orthorhombic ordered Cs1.5Rb0.5GeCl3Br (Amm2, orthorhombic) was studied in DFT-PBEsol (remark: doubtful: the cell and its end members may not have kept one structure), where its alloy formation enthalpy from the I4mm parent compounds Cs2GeCl3Br and Rb2GeCl3Br equals -0.137 meV per atom.